Calculated properties

formula & symmetry & method & calculated band gap on the k-point mesh, which may exceed the true gap (0 if below 0.1 eV) [eV] \\
\hline
BaInCoO4 & P212121 & DFT-r2SCAN & 1.18 \\
BMnO5P & P3_121 & DFT-r2SCAN & 4.22 \\